Computed values

[DFT-HSE06] ordered MgGe₀.₅Si₀.₅N₂ [Pmn2₁, #31], missing Ge atom: (4+/3+) defect level above the top of the valence band = 0.22 eV, (4+/3+) defect level below the bottom of the conduction band = 3.74 eV, (3+/2+) defect level above the top of the valence band = 0.67 eV, (3+/2+) defect level below the bottom of the conduction band = 3.30 eV, (2+/+) defect level above the top of the valence band = 1.47 eV, (2+/+) defect level below the bottom of the conduction band = 2.50 eV
[r2SCAN+rVV10] ZrTeSeS [P2₁/m, #11]: formation energy = -1.21 eV/atom